r2SCAN meta-GGA predicts that an In atom (bonded to 6 O at 2.08 to 2.53 Å) in non-crystalline In-Zn oxide of metal composition In:Zn = 5:1 (melt-quench model no. 6, without defects) (remark: such values missed their lab check, which had only other elements; a learned potential made the glass) has a C_Q(¹¹⁵In) of 332 MHz and an asymmetry η_Q of the quadrupole coupling tensor of 0.43.
rev-vdW-DF2 on r2SCAN+rVV10 geometries predicts that the reaction Zr-O + H2 → Zr-H + H-O of one molecule with one Zr-O bond in Zr2Al2O7 in non-crystalline form (one representative bond of length 2.16 Å between the attacked Zr (bound to 6 O) and the departing O (bound to 1 Al and 2 Zr, at 117° and 125° to the bond)) (remark: not checked against measurements; a learned potential made the glass; the search is unsure in glasses with a metal) has a ΔE(free molecule + empty glass → pre-reaction complex) of 0.97 eV.
r2SCAN meta-GGA gives an O atom (neighbours Ga at 1.81 Å (which has 4 O), Zn at 1.90 Å (4 O), Zn at 1.90 Å (4 O); 3.13 Å from the defect) at an O vacancy (charge +2; the missing O was bonded to 2 Ga and 2 Zn; nearest metals Ga at 2.1 Å, Zn at 2.2 Å, Ga at 2.4 Å, Ga at 3.5 Å and Zn at 3.5 Å) in non-crystalline Ga-Zn oxide of metal composition Ga:Zn = 2:1 (remark: not checked against measurements; a learned potential made the glass; includes a lasting rearrangement of the glass; without the cell's charged background, about 0.2 eV higher per unit of positive charge; with the core hole its sign may differ) an initial-state oxygen 1s core-electron binding energy minus its mean value in the film without defects of -0.50 eV and an initial-state O 1s core-level binding energy shift relative to the same atom in the defect-free structure of -1.00 eV.
r2SCAN+rVV10//rev-vdW-DF2 predicts that SiH3CH3* → CH3* + SiH3* on Si-terminated NbSi2(10-12) with 7.8 CH3O nm⁻² preadsorbed (cell cross-section 1.53 nm^2) (remark: not checked against measurements; the surface itself rearranges; an adsorbed state may be short-lived; the layer rearranges into a higher form than its reference, and a lower one may exist) has a reaction energy with each species adsorbed separately of 0.74 eV.
PBEsol ΔSCF on r2SCAN+rVV10 geometries gives an F atom (in CHF2; bonded to C; accepting an H bond from N; one of 2 alike) of reacted CF2 (turned into CHF2 (with H from the slab, on N)) on Si(100)-2×1 surface saturated with H–Si–Si–NH2 dimers, all oriented the same way within a row (coverage = 0.85/nm2) (remark: other products may be lower) a F 1s core-level binding energy (CLBE, from the surface's pre-adsorption vacuum level, aligned to one measured peak) of 691.00 eV.
r2SCAN+rVV10 predicts that a surface O atom (bonded to 2 Hf, and to B of the adsorbate; 0.2 Å below the adsorbate-free surface's top heavy atom) beside intact adsorbed BCl3 on amino-functionalized (001) facet of monoclinic-phase HfO2, carrying 3.8 NH2 bridges and 3.8 OH bridges per nm² (coverage = 0.95/nm2) (remark: the surface is metastable, as it has a lower form) has a min. O-Hf bond distance of 2.16 Å, a maximum O–Hf bond length of 2.17 Å and a bond length between surface O and adsorbate B of 1.41 Å.
r2SCAN+rVV10 predicts that the reaction Ga(C2H5)3(g) + NH2* → NH(Ga(C2H5)2)* + C2H6(g) (exchange with a surface group; the two bonds swap partners) at a surface Al atom on H-terminated AlN(0001) apart from the reaction site (θ_H = 0.75 ML, neighbouring Al site occupied by H, cell area 1.00 nm²) (remark: not checked against measurements; a higher saddle may lie on the way; a lower path may exist; the saddle covers only a later part of the step; the saddle covers only part of the step; the saddle may be that of another motion; the surface rearranged as it relaxed) has a barrier for the back reaction out of an intermediate of 1.84 eV.
r2SCAN with HSE06 band edges gives Cd on Ga's site in Ga3AlP4 (space group P-43m) (an ordered alloy) (remark: this method missed its lab check) a q_max (stable charge states) of 0.00 e and a minimum stable charge state of -1 e.
LDA on r2SCAN+rVV10 geometries gives a (10-10)-cut slab of B4 (wurtzite, P63mc) ZnO with 6 cationic layers and vacuum on both sides (2×1 cell with bare faces: 1 Ca substituted for Zn, 34 Å² cell, dopant layer = outermost cation layer) (remark: the same calculation in r2SCAN+rVV10 missed its lab check) a Ca segregation energy relative to the film center, negative when favorable of -0.362 eV per Ca.
r2SCAN+rVV10 predicts that the reaction Si-O + NH3 → Si-NH2 + H-O of one molecule with one Si-O bond in Y2Si2O7 in non-crystalline form (minimum from a search over such bonds) (remark: barely checked against measurements; a learned potential made the glass; probably about 0.2 eV too low, to judge by coupled cluster on molecules; the search is unsure in glasses with a metal; the attacked bond doesn't fully break) has a transition-state energy relative to the gas-phase molecule and pristine glass of 0.35 eV.
r2SCAN+rVV10 on rescaled rev-vdW-DF2 geometries predicts that H migration toward the interior of iridium at its stepped (211) surface (H_ads → H_sub for the weakest-bound of 11 adatoms per cell (15.1 atoms nm⁻²), minimum-energy sites, subsurface site taken within the first 2.15 Å, coadsorbates staying on the surface) (remark: not checked against measurements; a lower route may have been missed) has an overall electronic energy barrier (w/o ZPVE) of 1.41 eV.
r2SCAN meta-GGA predicts that a Ta interstitial in α-Al2O3 (space group R-3c) (spin-polarized, total moment 2 μB at charge state +1 and 1 μB at charge state 0) (remark: such barriers missed their lab check, and real ones can be far lower) has a classical e⁻ capture barrier (CCD curve crossing, q_initial = +1) of 0.06 eV and an electron capture barrier from Marcus theory (initial charge state +1) of 0.04 eV.
r2SCAN meta-GGA gives Ti diffusion along the (21-31) twin boundary in hcp Ru (remark: this method missed its lab check) an energy of the segregated solute minus that at its most stable site in bulk Ru of -0.50 eV.
r2SCAN+rVV10 gives the reaction Zn (adatom) + In (top layer) → Zn (top layer) + In (adatom) (incorporation of an adatom) on clean InAs(110) surface (periodic surface cell, 1.57 nm²) an avg. Zn-substrate bond distance (adatom) of 2.59 Å and a ⟨r⟩ of the Zn–host bonds with Zn embedded in the topmost layer of 2.41 Å.
rev-vdW-DF2 gives N* on Pt(111) a nearest surface Pt distance from adsorbate N of 1.93 Å.
r2SCAN+rVV10 predicts that the etch step (*O)SiF(CH3)2 + HF(g) → *OH + SiF2(CH3)2(g) (HF breaking the last Si-O back bond) on α-cristobalite SiO2(101) with 4.9 single silanols per nm² (1.63 nm² cell) (remark: charges from the smooth valence density) has a Bader charge of the reacting O atom at the transition state of -1.56 e, a Bader charge of the reacting Si atom at the transition state of 3.00 e, a Bader charge of the reacting F atom at the transition state of -0.81 e and a Bader charge of the reacting H atom at the transition state of 0.69 e.
HSE06 hybrid DFT gives a regular Sn-O bond near the interface of amorphous SiO2 on rutile SnO2(101) (0.8 Å into the rutile SnO2 from interface 1, total charge 0, reaction: Sn-O + H2 → Sn-H + H-O) (remark: one path at one site in one model; the bonds that change differ from those named; not checked against measurements) an energy change from the isolated neutral site and gaseous H2 to the initial state of 2.02 eV, a transition-state energy relative to the isolated neutral site and gas-phase H2 of 2.68 eV and a relative energy of the final state (zero: separated neutral site and H2 gas molecule) of 1.04 eV.
TASK on r2SCAN geometries gives GaSb (space group F-43m) doped with 5.5×10²⁰ cm⁻³ Sc occupying 3.12% of the Ga sublattice (ordered neutral dopants, r2SCAN+rVV10 lattice parameters of the pristine host, spin-orbit coupling neglected) (remark: not checked against measurements) a scattering potential of the dopant for conduction electrons (product of cell volume and r.m.s. matrix element, wave vector change 0.89 Å⁻¹, 0.14 eV from the band edge) of 84 eV Å³.
HSE06 on r2SCAN+rVV10 geometries predicts that h-BN-like bulk AlN (layers kept flat) with 8.33% cation-site Si and 8.33% anion-site C substitution (cell and ions relaxed to zero stress, single Al44Si4C4N44 SQS cell) (remark: this method missed its lab check) has a computed band-gap energy (counting any defect levels) of 4.4 eV.
ωB97M-V/C-PCM//B3LYP-D4 predicts that the aqueous cleavage of the Si-H bond of Si(OSiH3)(SiH3)2-H (a cluster model of silicon's native oxide) by F⁻ with NH4⁺ (reactants plus 3 explicit H2O, preformed etchant complex conc. 1 M, associative mechanism) (remark: this method missed its lab check; no saddle was found, so a constrained structure stands in for it) has a Gibbs free energy of the first transition state (Si-F bond formation) relative to the separated reactants at 25 °C of 58.7 kJ/mol.
CCSD(T)//ωB97X-D3(BJ) gives the vapor-phase ligand metathesis of Ta(CH3)2Br3 with Al(CH3)3 giving Ta(CH3)3Br2 and Al(CH3)2Br (remark: not checked against measurements) an enthalpy change of the reaction at 298 K of -18.8 kJ/mol.
HSE06+D3(BJ) predicts that a regular Al-O bond near the interface of amorphous Al2O3 on monolayer WSe2 (1.8 Å into the amorphous Al2O3 from interface 1, total charge 0, reaction: among the atoms of Al-O + HF, a step that breaks Al-O and O-H and forms Al-F and O-H) (remark: one path at one site in one model; an end point may not be fully relaxed; may include a change elsewhere in the stack; not checked against measurements) has an energy change from the isolated neutral site and gaseous HF to the initial state of -1.42 eV and a relative energy of the final state (zero: separated neutral site and HF gas molecule) of -0.75 eV.
r2SCAN meta-GGA gives Cl-doped Σ11 (113)[1-10] symmetric tilt grain boundary in fcc Ag (substituted for Ag where the boundary is most open, one solute atom per 0.70 nm² of grain boundary) (remark: this method missed its lab check) an E_seg vs. substitutional solute in bulk Ag (E_seg < 0: segregation favored) of -0.11 eV.
a mean-field microkinetic model on r2SCAN+rVV10//rev-vdW-DF2 (worse than guessing on published processes) predicts that thermal ALD of Mo on Mo(321) from Mo(PhEt)2, then O2, then H2 (doses: 10 Pa for 2 s then 100 Pa for 10 s then 100 Pa for 10 s, with 5 s purges, PhEt: ethylbenzene) (remark: this model missed its lab check; every site acts as a step edge in the model; the precursor already loosens a ligand as it lands; the model has no sink for the precursor's carbon, so any that stays limits growth; saturation is unsure, as dense layers rebuild the surface; near this end, the lack of growth may be false, as a ligand can't leave in the model) has a low-temperature edge of the ALD window for temperatures scanned from 50 to 400 °C of 400 °C.